First-principles data

dicobalt hexacarbonyl tert-butylacetylene adsorbed on bare C54-TiSi2(001), coverage 0.64 per nm², intact by r2SCAN+rVV10 (remark: partly dissociated, with a bond stretched by over 18%; the thin slab distorts; the surface is metastable, as it has a lower form) -> net atoms-in-molecules (Bader) charge on the adsorbate -6.49 e, work function change upon adsorption 0.66 eV
CH2C(O)CHC(CH2)O_ads on ruthenium (10-11) by rev-vdW-DF2 -> net QTAIM charge on the adsorbate -1.16 e, adsorbate-induced work function change, one adsorbate per 0.93 nm² -0.47 eV, highest-frequency harmonic mode of the adsorbate 3111 cm^-1
CH3NHCH_ads on iridium (111) by rev-vdW-DF2 -> net QTAIM charge on the adsorbate -0.07 e, adsorbate-induced work function change, one adsorbate per 1.03 nm² -1.05 eV, highest-frequency harmonic mode of the adsorbate 3304 cm^-1
adsorption structure of SiCl4 on bare, non-hydroxylated m-ZrO2(-111), coverage 0.75 per nm², intact by r2SCAN+rVV10 (remark: at best metastable, as a reacted form is lower in r2SCAN+rVV10) -> net atoms-in-molecules (Bader) charge on the adsorbate 0.04 e, E_vac(after adsorption) − E_vac(before adsorption) 0.90 eV
Mo(NtBu)2(NMe2)2 adsorbed on Si(100)-(2×1), with one H on each dimer atom, coverage 0.42 per nm², intact by r2SCAN+rVV10 -> net atoms-in-molecules (Bader) charge on the adsorbate -0.01 e, E_vac(after adsorption) − E_vac(before adsorption) -0.09 eV
MoO2Cl2 on NH-terminated θ-TaN(0001), a complete NH layer occupying the next N sites, coverage 1.12 per nm², intact by r2SCAN+rVV10 (remark: an idealized termination) -> net atoms-in-molecules (Bader) charge on the adsorbate -0.52 e, work function change upon adsorption 1.93 eV, magnitude of the net Hirshfeld spin moment on the adsorbate 0.55 μB
CH3CCHCCH3 adsorbed on the Al-terminated RuAl(100) surface by rev-vdW-DF2 -> net QTAIM charge on the adsorbate -2.21 e, adsorbate-induced work function change, one adsorbate per 1.07 nm² 0.24 eV, highest-frequency harmonic mode of the adsorbate 2946 cm^-1
CH2OH adsorbed on Hf/N-terminated HfN(100) by rev-vdW-DF2 (remark: the program warned about an electronic state) -> net QTAIM charge on the adsorbate -0.67 e, adsorbate-induced work function change, one adsorbate per 1.03 nm² -0.17 eV, highest-frequency harmonic mode of the adsorbate 3635 cm^-1
CCHCO_ads on nickel (111) by rev-vdW-DF2 -> net QTAIM charge on the adsorbate -0.88 e, adsorbate-induced work function change, one adsorbate per 0.85 nm² -0.11 eV, highest-frequency harmonic mode of the adsorbate 3023 cm^-1
SiH2I2 adsorbed on bare TiN(100), coverage 0.86 per nm², intact by r2SCAN+rVV10 (remark: partly dissociated, with a bond stretched by over 18%) -> net atoms-in-molecules (Bader) charge on the adsorbate -1.16 e, work function change upon adsorption 1.75 eV
NH3/TaC(100), clean surface, coverage 0.78 per nm², intact by r2SCAN+rVV10 -> net atoms-in-molecules (Bader) charge on the adsorbate 0.06 e, work function change upon adsorption -0.60 eV
atomic Cl adsorbed on Al-terminated θ-CuAl2(001) precovered with 5.5 Cl per nm², 1.46 nm² cell by rev-vdW-DF2 -> net QTAIM charge on the adsorbate -0.82 e, adsorption-induced work function change 0.02 eV, highest-frequency harmonic mode of the adsorbate 234 cm^-1
Ni(acac) adsorbed on Ni/Si-terminated NiSi(010) (axes b < a < c), acac: acetylacetonate by rev-vdW-DF2 -> net QTAIM charge on the adsorbate -2.29 e, adsorbate-induced work function change, one adsorbate per 1.16 nm² -0.48 eV, highest-frequency harmonic mode of the adsorbate 3036 cm^-1
SiCl4 adsorbed on a free monolayer of WSe2, coverage 0.66 per nm², intact by r2SCAN+rVV10 -> net atoms-in-molecules (Bader) charge on the adsorbate -0.01 e, E_vac(after adsorption) − E_vac(before adsorption) -0.05 eV
H2 on a-Al2O3 with 7.2 F per nm², coverage 0.90 per nm², intact by r2SCAN+rVV10 (remark: one small patch, and a learned potential made the glass; the surface is metastable, as it has a lower form) -> net atoms-in-molecules (Bader) charge on the adsorbate 0.01 e, E_vac(after adsorption) − E_vac(before adsorption) -0.20 eV
SiH2Cl on Si-terminated CoSi2(111) with 5.4 preadsorbed SiCl per nm², 1.12 nm² cell by rev-vdW-DF2 -> net QTAIM charge on the adsorbate -0.04 e, adsorption-induced work function change 0.13 eV, highest-frequency harmonic mode of the adsorbate 2126 cm^-1
GaMe3 adsorbed on bare β-Ga2O3(010), coverage 0.73 per nm², intact by r2SCAN+rVV10 (remark: the surface is metastable, as it has a lower form; at best metastable, as a reacted form is lower in r2SCAN+rVV10) -> net atoms-in-molecules (Bader) charge on the adsorbate 0.06 e, E_vac(after adsorption) − E_vac(before adsorption) -0.16 eV
SiF2 on the bare molybdenum (110) surface, coverage 0.89 per nm², intact by r2SCAN+rVV10 -> net atoms-in-molecules (Bader) charge on the adsorbate -0.49 e, work function change upon adsorption 0.34 eV
BuNH2 adsorbed on bare monoclinic WO3(001), coverage 0.92 per nm², intact by r2SCAN+rVV10 -> net atoms-in-molecules (Bader) charge on the adsorbate 0.16 e, E_vac(after adsorption) − E_vac(before adsorption) -0.75 eV
AlMe2Cl adsorbed on α-quartz SiO2(10-10) with 7.6 vicinal silanols per nm², coverage 0.76 per nm², intact by r2SCAN+rVV10 -> net atoms-in-molecules (Bader) charge on the adsorbate 0.07 e, E_vac(after adsorption) − E_vac(before adsorption) 0.35 eV
BuNH2 adsorbed on bare Cu2O(111), coverage 0.81 per nm², intact by r2SCAN+rVV10 -> net atoms-in-molecules (Bader) charge on the adsorbate 0.13 e, E_vac(after adsorption) − E_vac(before adsorption) -0.88 eV
MoO(H2O)N adsorbed on Mo/N-terminated β-Mo2N(001) by rev-vdW-DF2 -> net QTAIM charge on the adsorbate -0.83 e, adsorbate-induced work function change, one adsorbate per 1.08 nm² -0.39 eV, highest-frequency harmonic mode of the adsorbate 3604 cm^-1
NF3/Ge(100)-(2×1)-H (one H bonded to each dimer atom), coverage 0.78 per nm², intact by r2SCAN+rVV10 (remark: at best metastable, as a reacted form is lower in r2SCAN+rVV10) -> net atoms-in-molecules (Bader) charge on the adsorbate -0.04 e, E_vac(after adsorption) − E_vac(before adsorption) -0.03 eV
AlCl3 adsorbed on fluorinated rutile SnO2(110), with 4.7 terminal F and 4.7 bridging F per nm², coverage 0.78 per nm², intact by r2SCAN+rVV10 (remark: the gap nearly closes, so it's sensitive to the cell and method; at best metastable, as a reacted form is lower in r2SCAN+rVV10) -> net atoms-in-molecules (Bader) charge on the adsorbate 0.13 e, E_vac(after adsorption) − E_vac(before adsorption) 0.57 eV
CHCHCHCHC on Si-terminated tetragonal MoSi2(112) by rev-vdW-DF2 (remark: the surface itself rearranges) -> net QTAIM charge on the adsorbate -4.00 e, adsorbate-induced work function change, one adsorbate per 1.24 nm² -0.44 eV, highest-frequency harmonic mode of the adsorbate 3008 cm^-1
H2O adsorbed on graphite(0001), coverage 0.77 per nm², intact by r2SCAN+rVV10 -> net atoms-in-molecules (Bader) charge on the adsorbate -0.01 e, work function change upon adsorption -0.03 eV
tBuCOOH adsorbed on bare Co(0001), coverage 1.19 per nm², intact by r2SCAN+rVV10 -> net atoms-in-molecules (Bader) charge on the adsorbate -0.09 e, work function change upon adsorption -1.41 eV, magnitude of the net Hirshfeld spin moment on the adsorbate 0.06 μB
ZrI4 on the bare copper (111) surface, coverage 1.14 per nm², intact by r2SCAN+rVV10 -> net atoms-in-molecules (Bader) charge on the adsorbate -0.11 e, work function change upon adsorption -0.55 eV
cobalt–CH3CH(CH3)NCHCNCH(CH3)CH3 fragment on the Co/Si-terminated CoSi(100) surface by rev-vdW-DF2 -> net QTAIM charge on the adsorbate -1.79 e, adsorbate-induced work function change, one adsorbate per 1.56 nm² -0.89 eV, highest-frequency harmonic mode of the adsorbate 3020 cm^-1
CH3CCHCCH3 adsorbed on Al/Sc-terminated Al3Sc(111) by rev-vdW-DF2 -> net QTAIM charge on the adsorbate -2.27 e, adsorbate-induced work function change, one adsorbate per 1.16 nm² -0.63 eV, highest-frequency harmonic mode of the adsorbate 2984 cm^-1
star-C4 adsorbed on Si-terminated PtSi(011) (axes b < a < c), star-C4: three bare carbon atoms around a fourth by rev-vdW-DF2 (remark: the surface itself rearranges) -> net QTAIM charge on the adsorbate -3.26 e, adsorbate-induced work function change, one adsorbate per 1.58 nm² -0.08 eV, highest-frequency harmonic mode of the adsorbate 1175 cm^-1
CH2NH2 adsorbed on Ru/Si-terminated CsCl-type RuSi(110) by rev-vdW-DF2 -> net QTAIM charge on the adsorbate -0.10 e, adsorbate-induced work function change, one adsorbate per 0.97 nm² -0.88 eV, highest-frequency harmonic mode of the adsorbate 3432 cm^-1